First-principles data

- gaseous Al(Me-amd), name: (N,N'-dimethylacetamidinato)aluminium: PBE0-D3(BJ)//ωB97X-D3(BJ) (remark: not checked against measurements; the ion is at best metastable; a dipole-bound anion wouldn't show in this basis) AEA -0.23 eV
- bare Cu(111) surface, full inhibitor layer of diethyl sulfide (bound by Et2S → C4H9S* + ½ H2), lateral cell area 1.48 nm², 2.7 molecules per square nanometre: r2SCAN+rVV10 (remark: the full layer is unfavourable at 200 °C and 100 Pa) workfunction 3.11 eV
- GaAs (F-43m) at 6.25% Se occupancy of the As site (1.4×10²¹ Se atoms per cm³), periodic neutral impurities, r2SCAN lattice of the undoped host: r2SCAN meta-GGA (remark: rough, as the carriers share unlike valleys) mean Δa/a$_0$ (free cell) 0.458 %, dopant lattice expansion coefficient β = (Δa/a)/N 3.34 Å3
- Mo(NtBu)2(NMe2)2 adsorbed on amorphous SiO2 with 4.1 F per nm², coverage 0.69 per nm², intact: rev-vdW-DF2//r2SCAN+rVV10 (remark: not checked against measurements; one small patch, and a learned potential made the glass; the surface is metastable, as it has a lower form) energy of adsorption, negative when adsorption is favorable -0.78 eV
- elementary step cyclo[C(CH$_2$CH$_3$)(SiCl)CHCHCHCH]* → cyclo[C(CH$_2$CH$_3$)(Si)CHCHCHCH]* + Cl* on the Ni/Si-terminated NiSi(111) surface: rev-vdW-DF2 (remark: the surface itself rearranges; the barrier may be too low, as DFT didn't follow the whole path) d(Si–Cl) at the transition state for the bond being cleaved 2.63 Å, imaginary frequency of the transition state (magnitude, rigid slab) 32 cm⁻¹, q$_{Bader}$(ads) at the TS -1.28 e, ZPVE correction to the forward barrier height -0.03 eV
- ZnInGaO4 (space group R3m), Mn on Ga's site: HSE06 hybrid DFT (remark: this charge state isn't settled) minimum Mn–O interatomic distance in charge state +4 1.72 Å, Mn off-site displacement, q = +4 0.01 Å, minimum Mn–O interatomic distance in charge state +1 1.81 Å, Mn off-site displacement, q = +1 0.05 Å, minimum Mn–O interatomic distance in charge state 0 1.90 Å, Mn off-site displacement, q = 0 0.01 Å
- Al(N(CH3)2)2(CH3O) adsorbed on Al-terminated Al3Ta(110): optB88-vdW//rev-vdW-DF2 (remark: the same calculation in rev-vdW-DF2 missed its lab check on binding energies) adsorption free energy in the harmonic approximation at 200 °C and 10 Pa -1.71 eV, adsorption free energy in the harmonic approximation at 300 °C and 10 Pa -1.36 eV, adsorption free energy in the harmonic approximation at 400 °C and 10 Pa -1.01 eV
- reaction of the HF$_2$⁻ ion with GeH(SiH$_3$)$_2$-H (a cluster model of SiGe) in water that breaks the Ge-H bond, 3 additional explicit water molecules, 1 M etchant, direct pathway without adduct formation: PBE0-D3(BJ)/SMD//B3LYP-D4 (remark: this method missed its lab check) Gibbs energy change ΔG for forming the prereaction complex from the separated reactants at 25 °C 26.3 kJ/mol, Gibbs energy of the transition state relative to the separated reactants (2 Ge-F bonds form, Ge-H breaks and H transfer, 25 °C) 136.6 kJ/mol, ΔG of the product complex vs. separated reactants (25 °C) 41.6 kJ/mol
- NH$_2$/NH-terminated amorphous Si$_3$N$_4$ (4.3 NH$_2$/nm², 4.3 NH/nm²), reaction C5H7O2* + H2O → Hacac + OH* at a full inhibitor layer of acetylacetone (enol) (bound by Hacac + NH2* → C5H7O2* + NH3; 3.4 per nm²), A = 1.16 nm², P = 10 Pa: transition-state theory on ωB97M-V//r2SCAN+rVV10 (remark: r2SCAN+rVV10 missed its lab check on layers' densities and losses; a higher saddle may lie on the way; its edge-sharing tetrahedra may be unusually reactive; one patch of a glass that a learned potential made; the slab has a lower form) activation energy of the reaction from the adsorbed state, from the local Arrhenius slope at 250 °C 0.99 eV, log k (base 10, k in s⁻¹) for the surface reaction from the adsorbed state at 250 °C 1.3, log10(k_−1/s⁻¹) for the reverse step at 250 °C -1.9, log10 of the reaction probability at 250 °C -11.9
- adsorbed Si$_2$H$_6$ on the hydroxylated ($\bar{1}$11) surface of monoclinic ZrO$_2$, with 4.5 bridging OH groups per nm², adsorbed as the whole molecule, 0.75 per square nanometre: r2SCAN+rVV10 (remark: a bond of the surface opens) shift in the local vacuum level above the surface upon adsorption 0.55 eV
- the gas-phase dissociation dmp⁺ (rearranged) → (CH3)2NCH2CH2⁺ (rearranged) + CH2, parent molecule: 3-dimethylaminopropyl radical: ωB97M-V//ωB97X-D3(BJ) (remark: not checked against measurements) E$_{diss}$ at 0 K 3.94 eV
- Ge(110) slab with H atoms on the remaining surface sites, band of the Ge-H stretch of GeH bonded to three Ge (one mode per cell) at the reacting site before the step AsH3(g) → AsH2* + H* (at two bonded surface atoms (bare Ge and bare Ge)), 1.4 nm² surface cell: DFT (PBEsol) harmonic normal-mode frequency 1958 cm⁻¹
- gas-phase dissociation NHEt → NEt + H, parent molecule: ethylaminyl radical: CCSD(T)//ωB97X-D3(BJ) (remark: not checked against measurements) bond dissociation energy (BDE) at 0 K 3.63 eV
- Mn substituting for Cu at the (112)[1-10] symmetric tilt grain boundary in θ-CuAl2, one solute atom per 0.83 nm²: r2SCAN meta-GGA (remark: not checked against measurements; the fracture surfaces are metastable) change in Griffith work of interfacial separation per solute atom (Rice-Wang, negative if embrittling), solute at the energetically preferred site on either fracture surface 0.05 eV, segregation-induced change in ideal work of fracture per unit area, solute at its most stable site on either fracture surface 0.01 J/m², free-surface segregation energy ΔE$_{seg}$^FS in CuAl$_2$, relative to the solute on a substitutional bulk site, for the most stable site on either fracture surface (negative = segregation favored) -0.30 eV
- amorphous In-Ga-Zn oxide (In:Ga:Zn = 3:1:2), O atom (neighbours Zn at 1.83 Å (which has 3 O), In at 2.09 Å (5 O), In at 2.11 Å (6 O); 2.98 Å from the defect) at an O vacancy (charge +2; the missing O was bonded to 2 In and 2 Zn; nearest metals Zn at 1.9 Å, In at 2.2 Å, In at 2.3 Å, Zn at 2.5 Å and In at 3.6 Å), 1 eV broadening, energy scale calibrated to ZnO's measured peak: r2SCAN with a full core hole (remark: such values missed their lab check; a learned potential made the glass) onset energy of the oxygen K-edge NEXAFS spectrum at the 0.25 Mb level 531.77 eV, center of gravity of the O K-edge absorption from 528 to 548 eV 538.52 eV, E$_{peak}$ (O K-edge XAS, peak 1 of 5) 533.5 eV, O K-edge absorption peak energy (2nd of 5 peaks) 537.8 eV, E$_{peak}$ (O K-edge absorption, peak 3 of 5) 539.9 eV, O K-edge XANES peak energy (peak 4 of 5) 542.8 eV
- surface-bound IrF$_5$ on IrSi (011) in the b < a < c axis setting, Si-terminated: detailed balance with unit sticking on r2SCAN+rVV10//rev-vdW-DF2 (remark: the same calculation in rev-vdW-DF2 missed its lab check on binding energies; some starts fell apart, so it may be short-lived) log10 k$_{des}$ (s⁻¹) at 200 °C -48.5, log10 k$_{des}$ (s⁻¹) at 300 °C -36.8, log10 k$_{des}$ (s⁻¹) at 400 °C -28.6